At the harmonic transition-state theory on r²SCAN+rVV10//rev-vdW-DF2 level, the reaction N2H4* → 2 NH2* on Ru(10-11) (remark: the same calculation in rev-vdW-DF2 missed its lab check on barriers) shows a log10(k1/s⁻¹), forward step, T = 200 °C of 9.2, a log10(k1/s⁻¹), forward step, T = 300 °C of 9.9, a log10(k1/s⁻¹), forward step, T = 400 °C of 10.4, a log10 of the reverse reaction rate per site in s⁻¹ at unit coverages and 300 °C of -10.0 and a log10 of the fraction of gas-phase collisions with the surface that lead to reaction at 300 °C of 0.0. At the harmonic transition-state theory on optB88-vdW//rev-vdW-DF2 level, the reaction Mo((CH3)3CN)2(N(CH3)2)2* + O* → Mo((CH3)3CN)2(CH3NCH2)(N(CH3)2)* + OH* on Mo(110) precovered with 9.1 O per nm² (1.75 nm² cell) (remark: the same calculation in rev-vdW-DF2 missed its lab check on clean surfaces' barriers; the layer rearranges into a higher form than its reference, and a lower one may exist; may be too fast, as any rise to the separated fragments isn't counted) shows a log₁₀(k1/s⁻¹), forward step, per site with θ = 1 for each adsorbed reactant, T = 200 °C of -1.4, a log₁₀(k1/s⁻¹), forward step, per site with θ = 1 for each adsorbed reactant, T = 300 °C of 1.1 and a log₁₀(k1/s⁻¹), forward step, per site with θ = 1 for each adsorbed reactant, T = 400 °C of 2.8.